Task: estimate the HSE06 on r²SCAN+rVV10 geometries result for rock salt AlN with Ca on 8.33% of the cation sites and Ge on 8.33% of the cation sites (stress-free, one quasi-random Al40Ca4Ge4N48 cell) (remark: not checked against measurements).
Answer: highest filled level relative to the wurtzite phase's (aligned at the anions) 0.15 eV and lowest empty level relative to the wurtzite phase's (aligned at the anions) 0.34 eV

Task: estimate the HSE06 on r²SCAN+rVV10 geometries result for NaCl-type GaN with 4.17% Ca and 4.17% Si substitution on the cation sublattice (no applied stress, one SQS realization with cell contents Ga44Ca2Si2N48) (remark: not checked against measurements).
Answer: highest filled level relative to the wurtzite phase's (aligned at the anions) 0.16 eV and lowest empty level relative to the wurtzite phase's (aligned at the anions) -1.25 eV

Q: What does HSE06 on r²SCAN+rVV10 geometries give for B-doped layered hexagonal AlN (8.33% of cation sites, layers held flat) (no applied stress, one SQS realization with cell contents Al44B4N48) (remark: not checked against measurements)?
A: The highest filled level relative to the wurtzite phase's (aligned at the anions) is 1.30 eV and the lowest empty level relative to the wurtzite phase's (aligned at the anions) is 0.01 eV.

Task: estimate the HSE06 on r²SCAN+rVV10 geometries result for zinc and silicon co-doped zinc blende GaN, 25 at.% Zn and 25 at.% Si on the cation sublattice (no applied stress, one SQS realization with cell contents Ga24Zn12Si12N48) (remark: not checked against measurements).
Answer: highest filled level relative to the wurtzite phase's (aligned at the anions) -0.06 eV and lowest empty level relative to the wurtzite phase's (aligned at the anions) -0.09 eV